Calculated properties

We ran harmonic transition-state theory on optB88-vdW//rev-vdW-DF2 on Mo(HBr)(NH)Br* → Mo(NH)Br* + HBr* on the Mo/N-terminated β-Mo2N(001) surface (remark: the same calculation in rev-vdW-DF2 missed its lab check on barriers) and found that its log10(k_rev/s⁻¹) at 300 °C, per site at unit coverages is 5.4.

When a Mg–H defect pair (Mg_Si–H_i) in β-silicon nitride (P63/m, No. 176) (net spin moment: 1 μB for charge 0, 0 μB for charge -1, metastable defect configuration for charge 0) is calculated with DD-r2SCAN, the transition level ε(-/0) measured from the VBM is 1.06 eV and the transition level ε(-/0) measured down from the CBM is 5.89 eV.

When Nb on Te's site in free-standing monolayer 2H-MoTe2 is calculated with hybrid DFT (HSE06) (remark: such sites, shapes and spins missed their lab check), the M_tot (spin only, q = -1) is 0.0 Bohr magnetons, the shortest Nb–Mo bond length, charge state -1 is 2.49 Å, the Bader charge of the Nb atom in charge state -1 is 0.85 e, the M_tot (spin only, q = -2) is 1 Bohr magnetons, the shortest Nb–Mo bond length, charge state -2 is 2.51 Å and the Bader charge of the Nb atom in charge state -2 is 0.83 e.

When the reaction N2H4 → NHNH2* + H* (dissociative adsorption) on pristine RuO2(110) surface (lateral cell area of 1.18 nm²) is calculated with RPBE//r2SCAN+rVV10 (remark: not checked against measurements; its electronic state is in doubt; r2SCAN+rVV10's magnetism here may be an artefact), the E_ads before reaction (negative = bound) is -1.34 eV and the reaction energy relative to the separated reactants is -1.18 eV.

We ran transition-state theory on r2SCAN+rVV10 on a single Mo adatom at an A step (with a square microfacet) of Os(0001) (remark: this method missed its lab check on barriers) and found that its rate constant k(25 °C) per path for descent of the step by hopping is 1.3e-05 s⁻¹, its rate constant k(100 °C) per path for descent of the step by hopping is 0.044 s⁻¹, its rate constant k(250 °C) per path for descent of the step by hopping is 480 s⁻¹ and its rate constant k(400 °C) per path for descent of the step by hopping is 84000 s⁻¹.

When an ordered monolayer of the thiol C12H10S (R-SH → RS* + ½ H2, R = biphenyl-4-yl) on bare Rh(111) is calculated with r2SCAN+rVV10 on rev-vdW-DF2 geometries (remark: this kind of calculation missed its lab check), the grafting density σ with minimum energy per molecule (σ = 3.22, 4.02 or 4.6) is 3.22 molecules/nm².

We ran r2SCAN+rVV10 on the reaction P=O + HCl → P(Cl)-OH of one molecule with one P=O bond in P-doped amorphous SiO2 (PSG) with eight Si atoms for every P atom (simulation cell Si32P4O74) (reaction at one representative 1.45 Å bond, the attacked phosphorus lying 1.45, 1.57, 1.57 and 1.58 Å from its four bonded O atoms, the double-bonded oxygen joined to 1 P) (remark: this method missed its lab check on reaction energies; the glass is a bond-switching model) and found that its net reaction energy E_rxn (reference: molecule in vacuum and empty glass matrix, negative values favorable) is 0.72 eV.

When the gas-phase dissociative electron attachment e⁻ + InMe2Ph → InMe2⁻ + Ph is calculated with CCSD(T)//ωB97X-D3(BJ) (remark: not checked against measurements), the thermodynamic energy threshold E_thr at 0 K is 1.95 eV.